First-principles data

crystal	space group	case	method	remark	isotropic ⁹¹Zr hyperfine coupling a [MHz]
monoclinic zirconium oxide	P2$_1$/c	pair made of nitrogen on the oxygen site and nitrogen on the oxygen site (N$_\text{O}$–N$_\text{O}$), charge +1, spin 1/2, on the O site with 3 Zr at a mean 2.09 Å and the O site with 3 Zr at a mean 2.09 Å, about C1 symmetry, nucleus: Zr with 6 O at 2.09 to 2.27 Å and 1 N at 2.22 Å, 3.03 Å from the atom with the most spin	PBEsol on HSE06 geometries	the isotropic part is numerically unsure by about 3 MHz; the isotropic part lacks core polarization	-59.5